{"compound": "Rh2CoAl4", "space_group": "No. 123", "system": "substitutional Ni on the Rh site (Ni_Rh) (site 1 of 2), sublattice concentration 1/8", "method": "r²SCAN", "lattice constant a [Å]": 4.137, "lattice constant c [Å]": 5.741, "mean distance from the doped site to its 8 nearest neighbours [Å]": 2.481, "change in volume per atom [%]": -0.191}
{"compound": "YRh2NiB", "space_group": "No. 10", "system": "substitutional Ga on the B site (Ga_B), sublattice concentration 1/6", "method": "SOGGA", "remark": "doubtful: it includes the strain energy of another functional's geometry", "substitution energy [eV]": 2.31}
{"compound": "ordered ZrIBr0.75Cl0.25", "space_group": "No. 1", "method": "PET-OMat-S+D3(BJ) (machine-learned potential)", "volume [Å³/atom]": 28.3}
{"compound": "NaCoF3(100)", "space_group": "No. 62", "system": "5.6 Å thick layer", "method": "HSEsol", "remark": "not the ground state", "calculated band gap [eV]": 4.51}